First-principles data

Compound  Space group  Functional  Wavelength of the reflectance dip [nm]  Reflectivity at the bottom of the spectral dip [%]
InPdGe  F4̄3m  DFT-r2SCAN  680  51
Sn₂AuPt  P3̄m1  DFT-r2SCAN  710  65